Simulation summary

Crystal, System, Theory, Remark, Forward barrier [eV], Reverse barrier [eV]
Si dangling bond backed by two O and one Si near the SiO2/Si(110) interface, "1.4 Å into the amorphous SiO2 from interface 1, total charge 0, reaction: Si-Cl + H2O → Si-OH + HCl", DFT (r2SCAN), one path at one site in one model; a higher saddle may be missing; not checked against measurements, 1.09, 1.13